We ran ωB97M-V without VV10//ωB97X-D3(BJ) on gaseous CHFBr (name: bromofluoromethyl radical) and found that its dipole moment is 1.09 D.

When gaseous FeCl(CO) (name: carbonylchloroiron) is calculated with ωB97M-V//ωB97X-D3(BJ) (remark: spin-contaminated), the Fe 3d share of the extra electron's orbital in the relaxed anion is 55 %, the Fe 4s share of the extra electron's orbital in the relaxed anion is 42 % and the root-mean-square radius of the extra electron's orbital in the relaxed anion is 1.5 Å.

We ran rev-vdW-DF2 on 2,2,6,6-tetramethyl-3,5-heptanedione (enol) adsorbed on bare Mo(110) (coverage 0.65 per nm², intact) (remark: the same calculation in r2SCAN+rVV10 missed its lab check) and found that its adsorption energy (negative if bound) is -2.72 eV.

We ran ωB97M-V//ωB97X-D3(BJ) on gaseous TaCl2(OH)⁻ (anion of: dichloro(hydroxo)tantalum) and found that its ground-state spin multiplicity is 2.